Relaxed structures from a DFT study of a regular Ga-O bond near the interface of amorphous SiO2 on β-Ga2O3(-201)

They can include metastable forms and reference structures, such as a clean host or a free molecule. Learned potentials proposed many of the starting structures, and made any amorphous part.

A reaction's end (ClGa60HO156Si33), relaxed in r2SCAN:
251
Lattice="10.5862 0 0 0.3246 10.5813 0 0 0 27.0751" pbc="T T T"
Ga 4.112 6.839 0.306
Ga 8.009 0.592 0.381
Ga 10.279 2.888 0.643
Ga 1.776 4.762 0.688
O 9.797 1.106 0.844
O 3.529 5.164 0.841
O 5.839 7.176 0.897
O 8.065 9.393 0.896
O 1.441 3.029 1.126
O 8.983 6.541 1.06
O 2.08 0.326 1.227
Ga 6.39 8.84 1.322
O 10.779 8.881 1.267
O 6.955 1.643 1.413
O 3.047 8 1.383
O 4.13 2.379 1.474
O 6.312 4.476 1.453
O 5.148 10.112 1.517
O 9.086 3.862 1.571
O 0.848 5.978 1.684
Ga 4.575 4.088 2.212
Ga 0.17 0.075 2.282
Ga 5.331 1.212 2.339
Ga 7.458 3.239 2.306
Ga 6.603 6.104 2.322
Ga 9.051 8.45 2.268
Ga 2.491 2.093 2.408
Ga 1.492 7.545 2.431
Ga 3.541 9.607 2.418
Ga 9.71 5.458 2.54
O 7.22 7.991 2.973
O 0.808 1.519 3.319
O 1.724 9.311 3.329
O 9.542 10.047 3.26
O 3 3.675 3.403
O 7.971 5.306 3.446
O 5.096 5.676 3.38
O 10.062 7.28 3.416
O 3.506 0.742 3.457
O 5.799 2.873 3.453
O 6.382 0.093 3.63
O 8.549 2.273 3.651
O 0.15 4.375 3.732
O 4.557 8.534 3.67
O 2.336 6.531 3.786
Ga 8.05 0.599 4.163
Ga 10.245 2.678 4.198
Ga 1.863 4.813 4.235
Ga 4.063 6.868 4.258
Ga 6.217 9.036 4.255
Ga 1.555 9.42 5.222
Ga 3.426 0.936 5.3
Ga 5.606 3.082 5.259
Ga 7.789 5.222 5.289
Ga 9.954 7.315 5.282
O 3.23 9.837 5.84
O 5.108 1.408 5.868
O 7.296 3.551 5.861
O 9.477 5.646 5.891
O 1.044 7.768 5.854
O 0.06 0.039 5.993
O 7.902 0.712 6.04
O 6.595 6.421 6
O 8.739 8.509 5.974
O 2.268 2.144 6.07
O 10.104 2.811 6.069
O 4.449 4.261 6.065
O 1.691 4.915 6.096
O 3.864 7.03 6.099
O 6.031 9.163 6.074
Ga 9.405 10.036 7.021
Ga 6.113 0.358 7.108
Ga 0.705 1.559 7.069
Ga 8.315 2.457 7.066
Ga 2.906 3.674 7.105
Ga 10.521 4.543 7.106
Ga 5.069 5.794 7.086
Ga 2.098 6.666 7.08
Ga 7.218 7.919 7.086
Ga 4.248 8.799 7.107
O 9.509 1.214 8.075
O 1.115 3.312 8.15
O 3.291 5.416 8.11
O 0.555 6.076 8.129
O 5.467 7.548 8.079
O 2.701 8.198 8.106
O 7.636 9.67 8.059
O 4.869 10.355 8.098
O 6.792 1.874 8.157
O 8.967 3.943 8.172
O 10.423 8.949 8.238
O 1.705 0.482 8.294
O 6.12 4.73 8.297
O 8.265 6.816 8.284
O 3.936 2.621 8.355
Ga 9.956 7.276 8.825
Ga 1.526 9.389 8.849
Ga 3.381 0.952 8.925
Ga 5.616 3.073 8.938
Ga 7.794 5.148 8.906
Ga 9.356 1.342 9.918
Ga 5.289 7.66 9.938
Ga 7.456 9.805 9.919
Ga 0.955 3.429 10.025
Ga 3.137 5.532 9.963
O 7.007 8.088 10.399
O 9.168 10.246 10.397
O 4.833 5.966 10.46
O 0.419 1.774 10.57
O 2.641 3.881 10.594
O 3.131 1.133 10.734
O 9.835 7.309 10.681
O 4.196 8.909 10.651
O 1.329 9.424 10.685
O 5.997 0.36 10.758
O 5.661 3.264 10.786
O 7.68 5.209 10.781
O 2.037 6.776 10.752
O 10.369 4.578 10.935
O 8.33 2.293 11.255
Ga 7.993 7.035 11.601
Ga 10.234 9.171 11.601
Ga 0.512 6.183 11.691
Ga 2.708 8.368 11.733
Ga 5.751 4.925 11.799
Ga 4.67 10.46 11.83
Ga 1.497 0.697 11.883
Ga 6.451 1.846 11.908
Ga 3.537 2.818 11.984
Ga 8.779 4.141 11.994
O 8.657 8.647 12.458
O 10.394 0.166 12.637
O 6.373 6.486 12.62
O 4.773 1.595 12.65
O 2.971 10.011 12.659
O 4.207 4.421 12.826
O 0.702 7.867 12.829
Ga 9.136 1.405 12.936
O 1.936 2.309 12.906
O 1.442 5.16 13.009
O 8.973 5.95 12.952
O 3.664 7.286 12.99
O 6.98 3.696 13.169
O 5.688 9.402 13.172
O 7.481 0.748 13.31
O 9.697 3.101 13.351
Ga 7.488 9.519 13.522
Ga 3.114 5.69 13.601
Ga 0.859 3.541 13.733
Ga 5.393 7.641 13.721
Si 8.399 6.579 14.421
Si 0.547 7.9 14.464
O 7.362 7.857 14.518
H 5.058 10.473 14.461
Si 6.968 3.866 14.83
O 0.861 9.398 14.947
O 9.756 7.251 15.041
O 1.646 6.877 15.066
O 7.777 5.26 15.164
Cl 4.519 0.825 15.343
O 0.745 4.207 15.438
O 4.782 7.285 15.396
O 7.631 2.55 15.531
O 5.473 3.989 15.495
O 9.248 0.412 15.608
O 3.155 5.2 15.652
Si 1.506 5.51 15.954
Si 0.478 10.463 16.096
O 1.111 1.186 16.289
Si 8.117 1.286 16.416
Si 4.171 4.128 16.429
O 3.134 2.907 16.51
Si 4.771 8.026 16.791
O 3.728 9.274 16.943
O 6.94 0.344 16.996
O 6.292 8.521 17.142
Si 2.054 2.034 17.327
O 0.949 5.928 17.387
O 0.502 9.589 17.445
O 8.951 1.788 17.7
O 4.538 4.557 17.952
O 4.211 7.088 18.006
Si 6.7 9.796 18.037
O 2.967 1.067 18.212
O 8.049 4.161 18.205
Si 3.733 10.117 18.333
O 1.214 2.942 18.377
O 9.133 6.434 18.701
Si 4.878 5.894 18.836
O 6.469 6.179 18.834
Si 10.754 6.28 18.764
O 5.299 10.155 18.833
Si 8.429 2.744 18.875
Si 0.948 9.233 18.961
Si 7.884 5.49 19.119
O 7.899 9.457 19.088
O 2.518 9.504 19.242
O 0.733 7.675 19.292
O 7.066 2.168 19.546
Si 0.572 3.466 19.774
O 0.519 5.081 19.771
O 10.47 10.098 19.838
O 9.658 2.868 19.914
O 4.306 5.866 20.349
Si 8.939 9.765 20.298
O 7.871 5.008 20.663
O 8.053 0.424 21.146
Si 6.924 1.556 21.051
O 1.365 3.078 21.104
O 5.459 0.914 21.272
O 9.082 8.527 21.336
O 3.305 10.308 21.737
Si 7.29 4.358 22.035
Si 4.386 5.588 21.961
O 7.324 2.739 22.071
Si 4.122 0.842 22.175
O 3.523 2.322 22.201
O 5.723 4.714 22.207
Si 2.317 3.359 22.373
O 3.013 4.817 22.374
O 0.883 8.799 22.542
Si 9.824 8.651 22.779
Si 2.158 9.793 22.826
O 4.521 6.891 22.92
O 8.267 4.915 23.185
O 1.178 0.597 23.312
O 9.28 10.006 23.503
O 9.335 7.341 23.601
O 4.557 0.526 23.699
O 1.457 3.112 23.752
O 3.065 9.202 24.023
Si 8.273 6.219 24.143
O 6.739 6.653 24.257
Si 0.914 1.729 24.41
Si 5.226 7.191 24.384
Si 4.406 9.903 24.647
O 5.531 8.773 24.656
O 9.92 1.608 24.759
Si 8.996 0.243 24.896
O 8.713 5.789 25.621
O 4.284 6.679 25.578
O 7.675 0.715 25.664
O 1.665 1.424 25.828
O 9.934 9.697 25.912
O 4.085 10.477 26.128
O 0.239 7.222 26.303
O 1.812 9.367 26.33
Si 2.262 0.163 26.672
O 10.724 4.627 26.706
Si 0.379 8.772 26.69
Si 9.797 6.032 26.769

A reaction's end (ClGa60HO156Si33), relaxed in r2SCAN:
251
Lattice="10.5862 0 0 0.3246 10.5813 0 0 0 27.0751" pbc="T T T"
Ga 4.115 6.834 0.3
Ga 8.011 0.591 0.379
Ga 10.282 2.887 0.642
Ga 1.779 4.759 0.688
O 9.801 1.104 0.841
O 3.532 5.162 0.84
O 5.842 7.173 0.892
O 8.067 9.391 0.894
O 1.444 3.026 1.124
O 8.986 6.54 1.057
O 2.083 0.326 1.222
Ga 6.393 8.838 1.319
O 10.784 8.88 1.264
O 6.958 1.641 1.41
O 3.051 7.998 1.376
O 4.133 2.377 1.472
O 6.314 4.473 1.451
O 5.151 10.11 1.513
O 9.088 3.861 1.569
O 0.85 5.977 1.68
Ga 4.579 4.085 2.211
Ga 0.173 0.072 2.279
Ga 5.334 1.21 2.337
Ga 7.461 3.237 2.305
Ga 6.605 6.102 2.319
Ga 9.054 8.448 2.265
Ga 2.495 2.091 2.407
Ga 1.496 7.543 2.427
Ga 3.544 9.604 2.413
Ga 9.713 5.457 2.539
O 7.222 7.988 2.97
O 0.811 1.516 3.317
O 1.728 9.308 3.325
O 9.545 10.044 3.257
O 3.003 3.672 3.402
O 7.973 5.304 3.443
O 5.1 5.674 3.379
O 10.063 7.278 3.413
O 3.51 0.739 3.454
O 5.802 2.871 3.451
O 6.385 0.09 3.627
O 8.553 2.27 3.647
O 0.154 4.372 3.728
O 4.56 8.531 3.666
O 2.34 6.528 3.782
Ga 8.053 0.596 4.162
Ga 10.247 2.675 4.196
Ga 1.866 4.811 4.233
Ga 4.066 6.866 4.257
Ga 6.219 9.033 4.253
Ga 1.557 9.417 5.22
Ga 3.429 0.933 5.298
Ga 5.608 3.08 5.258
Ga 7.789 5.221 5.287
Ga 9.954 7.314 5.28
O 1.046 7.765 5.85
O 3.233 9.834 5.837
O 5.112 1.405 5.865
O 7.298 3.549 5.858
O 9.479 5.643 5.886
O 0.063 0.035 5.992
O 7.905 0.71 6.038
O 6.596 6.418 6.002
O 8.742 8.507 5.976
O 2.271 2.14 6.069
O 10.106 2.808 6.066
O 4.451 4.258 6.065
O 1.693 4.912 6.094
O 3.865 7.027 6.097
O 6.034 9.16 6.072
Ga 9.408 10.033 7.023
Ga 6.116 0.356 7.106
Ga 0.709 1.555 7.067
Ga 8.317 2.455 7.061
Ga 2.908 3.67 7.105
Ga 10.522 4.541 7.101
Ga 5.07 5.79 7.088
Ga 2.098 6.663 7.076
Ga 7.218 7.918 7.088
Ga 4.249 8.795 7.105
O 9.512 1.211 8.072
O 1.116 3.309 8.145
O 3.291 5.413 8.108
O 0.554 6.074 8.125
O 5.467 7.546 8.079
O 2.699 8.194 8.101
O 7.638 9.67 8.061
O 4.871 10.352 8.093
O 6.795 1.874 8.154
O 8.968 3.941 8.167
O 10.427 8.95 8.245
O 1.707 0.479 8.297
O 6.117 4.724 8.302
O 8.266 6.813 8.281
O 3.937 2.616 8.356
Ga 9.956 7.275 8.824
Ga 3.385 0.946 8.926
Ga 5.617 3.065 8.944
Ga 7.794 5.146 8.903
Ga 1.532 9.385 8.855
Ga 9.355 1.344 9.912
Ga 5.281 7.672 9.938
Ga 7.45 9.815 9.924
Ga 0.952 3.43 10.018
Ga 3.133 5.538 9.96
O 7.003 8.093 10.393
O 9.164 10.252 10.405
O 4.827 5.975 10.461
O 0.417 1.777 10.572
O 2.636 3.885 10.59
O 4.165 8.92 10.619
O 5.989 0.392 10.734
O 3.133 1.135 10.736
O 2.03 6.78 10.744
O 9.832 7.313 10.679
O 1.332 9.435 10.695
O 5.64 3.259 10.796
O 7.675 5.207 10.776
O 10.366 4.58 10.922
O 8.328 2.299 11.243
Ga 7.984 7.041 11.603
Ga 10.23 9.171 11.605
Ga 0.507 6.183 11.683
Ga 2.706 8.372 11.736
Ga 5.744 4.926 11.792
Ga 4.687 10.447 11.824
Ga 1.501 0.693 11.874
Ga 6.442 1.85 11.929
Ga 3.541 2.816 11.966
Ga 8.779 4.143 11.985
O 8.665 8.643 12.47
O 10.402 0.165 12.642
O 6.38 6.461 12.632
O 4.758 1.587 12.673
O 2.985 10.021 12.677
O 4.204 4.416 12.824
O 0.708 7.862 12.826
Ga 9.138 1.407 12.906
O 1.949 2.298 12.917
O 8.973 5.947 12.945
O 1.437 5.154 12.999
O 3.658 7.28 12.978
O 5.732 9.321 13.004
O 6.983 3.669 13.169
O 7.486 0.748 13.294
O 9.699 3.099 13.34
Ga 7.467 9.522 13.511
Ga 3.108 5.686 13.591
Ga 0.859 3.535 13.725
Ga 5.39 7.646 13.701
Si 8.391 6.577 14.413
H 3.846 0.505 14.525
Si 0.545 7.883 14.46
O 7.357 7.857 14.519
Si 6.977 3.851 14.828
O 9.755 7.237 15.036
O 0.866 9.378 14.95
O 1.649 6.858 15.055
O 7.778 5.25 15.156
Cl 4.831 0.619 15.349
O 0.749 4.192 15.435
O 4.774 7.302 15.379
O 7.643 2.537 15.542
O 5.481 3.966 15.489
O 9.244 0.382 15.624
O 3.157 5.179 15.652
Si 1.51 5.495 15.95
Si 0.477 10.438 16.1
O 1.127 1.153 16.277
Si 8.13 1.276 16.43
O 3.151 2.849 16.446
Si 4.17 4.092 16.41
Si 4.773 8.028 16.78
O 6.935 0.361 17.032
O 3.723 9.274 16.953
O 6.292 8.521 17.149
Si 2.069 2.017 17.306
O 0.951 5.925 17.379
O 0.509 9.571 17.452
O 8.978 1.769 17.706
O 4.513 4.525 17.94
O 4.219 7.069 17.984
Si 6.701 9.787 18.055
O 2.972 1.061 18.213
O 8.092 4.144 18.199
O 1.237 2.946 18.346
Si 3.733 10.11 18.346
O 9.137 6.431 18.697
Si 4.876 5.868 18.813
O 6.471 6.134 18.799
Si 10.758 6.272 18.758
O 5.299 10.145 18.847
Si 8.461 2.73 18.879
Si 0.952 9.221 18.969
Si 7.895 5.473 19.105
O 7.902 9.444 19.098
O 0.74 7.662 19.298
O 2.519 9.498 19.256
O 7.093 2.166 19.549
Si 0.602 3.455 19.756
O 0.527 5.069 19.76
O 10.473 10.087 19.842
O 9.694 2.846 19.914
O 4.318 5.855 20.333
Si 8.944 9.755 20.306
O 7.879 4.998 20.651
Si 6.938 1.555 21.053
O 1.413 3.066 21.073
O 8.059 0.416 21.151
O 5.468 0.921 21.265
O 9.09 8.518 21.343
O 3.317 10.311 21.737
Si 4.397 5.585 21.948
Si 7.301 4.356 22.028
O 7.339 2.738 22.073
Si 4.139 0.838 22.179
O 3.542 2.319 22.229
O 5.734 4.711 22.197
Si 2.332 3.356 22.366
O 3.025 4.816 22.364
O 0.894 8.796 22.54
Si 9.836 8.648 22.784
Si 2.169 9.792 22.824
O 4.532 6.886 22.91
O 8.28 4.919 23.174
O 1.186 0.595 23.309
O 9.29 10.004 23.503
O 9.347 7.34 23.608
O 4.587 0.507 23.695
O 1.452 3.113 23.733
O 3.077 9.198 24.019
Si 8.282 6.216 24.142
O 6.745 6.643 24.252
Si 0.919 1.73 24.403
Si 5.232 7.178 24.38
Si 4.418 9.894 24.648
O 5.536 8.758 24.667
O 9.927 1.606 24.756
Si 9.002 0.242 24.895
O 8.72 5.783 25.619
O 4.288 6.66 25.571
O 7.68 0.716 25.661
O 1.675 1.43 25.82
O 9.935 9.695 25.912
O 4.09 10.477 26.123
O 0.244 7.221 26.3
O 1.814 9.371 26.322
Si 2.267 0.166 26.666
O 0.143 4.625 26.704
Si 0.384 8.772 26.688
Si 9.803 6.031 26.768

A reaction's end (ClGa60HO156Si33), relaxed in r2SCAN:
251
Lattice="10.5862 0 0 0.3246 10.5813 0 0 0 27.0751" pbc="T T T"
Ga 4.102 6.841 0.289
Ga 7.996 0.615 0.37
Ga 10.264 2.916 0.642
Ga 1.765 4.778 0.696
O 9.781 1.134 0.837
O 3.515 5.179 0.853
O 5.823 7.194 0.882
O 8.049 9.414 0.88
O 1.422 3.049 1.135
O 8.976 6.581 1.061
O 2.073 0.351 1.206
Ga 6.375 8.86 1.306
O 10.78 8.907 1.256
O 6.937 1.667 1.396
O 6.292 4.501 1.445
O 3.033 8.014 1.358
O 4.11 2.401 1.467
O 5.13 10.132 1.495
O 9.066 3.897 1.558
O 0.826 6.004 1.671
Ga 4.56 4.106 2.214
Ga 9.036 8.463 2.247
Ga 0.152 0.095 2.272
Ga 5.313 1.232 2.323
Ga 7.44 3.264 2.292
Ga 6.581 6.129 2.317
Ga 2.475 2.111 2.408
Ga 1.481 7.564 2.42
Ga 3.524 9.625 2.397
Ga 9.691 5.485 2.544
O 7.199 8.013 2.958
O 9.521 10.065 3.242
O 0.79 1.534 3.316
O 1.71 9.329 3.313
O 3.487 0.758 3.444
O 5.779 2.896 3.44
O 2.984 3.69 3.412
O 7.95 5.332 3.438
O 5.081 5.696 3.382
O 10.042 7.303 3.409
O 6.36 0.113 3.609
O 8.532 2.295 3.632
O 0.136 4.393 3.721
O 4.537 8.552 3.652
O 2.319 6.545 3.774
Ga 8.028 0.62 4.143
Ga 10.224 2.698 4.191
Ga 1.845 4.832 4.24
Ga 6.195 9.057 4.24
Ga 4.043 6.89 4.255
Ga 5.568 3.112 5.245
Ga 1.526 9.437 5.207
Ga 3.395 0.958 5.287
Ga 7.754 5.251 5.28
Ga 9.919 7.338 5.275
O 5.077 1.436 5.846
O 7.259 3.58 5.841
O 1.01 7.79 5.839
O 3.199 9.86 5.821
O 9.446 5.666 5.875
O 0.031 0.055 5.977
O 7.872 0.736 6.017
O 6.559 6.445 5.995
O 8.703 8.531 5.962
O 2.237 2.167 6.061
O 10.071 2.835 6.06
O 4.412 4.285 6.064
O 1.654 4.943 6.102
O 3.827 7.054 6.094
O 6.003 9.187 6.058
Ga 8.278 2.488 7.04
Ga 9.369 10.055 7
Ga 6.081 0.383 7.084
Ga 0.676 1.577 7.05
Ga 2.869 3.697 7.105
Ga 10.475 4.578 7.112
Ga 5.031 5.821 7.082
Ga 2.048 6.693 7.083
Ga 7.181 7.947 7.081
Ga 4.206 8.82 7.095
O 9.477 1.227 8.041
O 7.603 9.704 8.05
O 6.758 1.907 8.125
O 1.075 3.336 8.143
O 3.253 5.443 8.112
O 0.495 6.121 8.132
O 5.429 7.575 8.069
O 2.643 8.232 8.079
O 4.83 10.383 8.059
O 8.915 3.974 8.155
O 1.663 0.508 8.298
O 6.071 4.76 8.306
O 8.229 6.84 8.27
O 10.369 8.986 8.25
O 3.895 2.639 8.352
Ga 3.353 0.96 8.918
Ga 5.579 3.089 8.924
Ga 7.747 5.184 8.908
Ga 9.898 7.321 8.857
Ga 1.478 9.415 8.855
Ga 9.32 1.361 9.861
Ga 5.246 7.721 9.927
Ga 7.385 9.866 9.91
Ga 0.924 3.448 10.015
Ga 3.106 5.561 9.962
O 6.983 8.123 10.364
O 4.786 6.034 10.498
O 4.064 8.963 10.507
O 9.091 10.297 10.457
O 5.895 0.472 10.632
O 0.364 1.8 10.585
O 2.603 3.91 10.598
O 3.077 1.163 10.725
O 1.96 6.804 10.698
O 9.738 7.389 10.728
O 1.231 9.453 10.693
O 5.587 3.314 10.779
O 10.323 4.643 10.846
O 7.61 5.277 10.785
O 8.317 2.412 11.101
Ga 2.637 8.403 11.645
Ga 0.451 6.217 11.655
Ga 7.892 7.133 11.68
Ga 10.124 9.197 11.684
Ga 5.716 4.96 11.809
Ga 4.62 10.481 11.79
Ga 1.462 0.693 11.87
Ga 6.381 1.91 11.858
Ga 8.752 4.184 11.896
Ga 3.5 2.824 11.98
O 5.758 9.168 12.638
O 2.944 10.002 12.632
O 10.374 0.183 12.677
Ga 9.148 1.488 12.728
O 4.723 1.593 12.67
O 6.352 6.476 12.708
O 8.552 8.694 12.659
O 4.164 4.438 12.837
O 0.64 7.849 12.836
O 1.902 2.306 12.901
O 8.944 5.944 12.936
O 3.551 7.29 12.913
O 7.491 0.879 13.032
O 1.37 5.156 12.957
O 6.948 3.659 13.153
O 9.666 3.155 13.273
Ga 7.283 9.764 13.498
Ga 3.03 5.694 13.557
Ga 5.235 7.695 13.581
Ga 0.823 3.542 13.706
Si 8.506 6.368 14.477
Si 0.579 7.811 14.469
O 7.435 7.623 14.746
Si 7.001 3.717 14.815
O 1.737 6.792 15.009
O 0.87 9.296 14.984
O 9.856 7.053 15.086
Cl 5.933 10.503 15.082
O 7.922 5.034 15.19
O 4.811 7.358 15.316
O 0.784 4.166 15.43
O 7.615 2.375 15.519
O 5.529 3.912 15.507
O 9.221 0.245 15.704
O 3.195 5.117 15.709
H 7.233 7.819 15.686
Si 1.562 5.453 15.964
Si 0.479 10.356 16.138
O 1.155 1.053 16.33
O 3.254 2.711 16.408
Si 4.21 4.011 16.419
Si 8.137 1.187 16.493
Si 4.812 8.032 16.746
O 3.816 9.309 16.943
O 6.373 8.438 17.165
O 7.039 0.35 17.347
Si 2.145 1.934 17.298
O 0.984 5.94 17.366
O 0.526 9.466 17.479
O 9.068 1.806 17.658
O 4.268 7.027 17.916
O 4.535 4.468 17.953
O 8.184 4.139 18.208
Si 6.749 9.678 18.164
O 3.058 1.018 18.25
O 1.338 2.919 18.311
Si 3.779 10.058 18.387
O 9.182 6.424 18.706
Si 4.909 5.835 18.786
O 6.51 6.084 18.777
Si 0.215 6.241 18.765
Si 8.554 2.716 18.868
O 5.324 9.981 18.932
Si 0.971 9.161 19
Si 7.945 5.456 19.113
O 7.908 9.229 19.206
O 2.542 9.449 19.258
O 0.793 7.605 19.358
O 7.186 2.178 19.554
Si 0.696 3.407 19.727
O 0.585 5.018 19.733
O 9.793 2.792 19.901
O 10.478 10.029 19.858
O 4.356 5.871 20.311
Si 8.961 9.677 20.356
O 7.935 4.992 20.661
Si 6.979 1.557 21.042
O 1.536 3.021 21.03
O 8.043 0.361 21.144
O 5.476 0.987 21.22
O 9.138 8.466 21.407
O 3.339 10.341 21.74
Si 4.436 5.59 21.929
Si 7.342 4.349 22.032
O 7.39 2.728 22.076
Si 4.189 0.841 22.189
O 5.772 4.708 22.17
O 3.063 4.814 22.338
O 3.586 2.311 22.363
Si 2.375 3.353 22.369
O 0.932 8.799 22.579
Si 9.879 8.634 22.839
Si 2.201 9.809 22.837
O 4.563 6.883 22.908
O 8.306 4.92 23.188
O 1.211 0.605 23.326
O 9.314 10.005 23.513
O 4.714 0.425 23.658
O 1.43 3.141 23.699
O 9.385 7.335 23.673
O 3.122 9.206 24.014
Si 8.297 6.212 24.165
O 6.76 6.64 24.246
Si 0.915 1.761 24.392
Si 5.24 7.154 24.397
O 9.922 1.631 24.731
Si 4.46 9.891 24.657
O 5.536 8.72 24.766
Si 9.006 0.265 24.893
O 7.678 0.739 25.648
O 8.707 5.781 25.649
O 4.284 6.602 25.564
O 1.66 1.477 25.819
O 9.937 9.732 25.923
O 4.088 10.544 26.092
O 0.238 7.25 26.299
O 1.817 9.405 26.3
Si 2.263 0.207 26.649
O 0.142 4.649 26.704
Si 0.39 8.801 26.684
Si 9.803 6.058 26.782
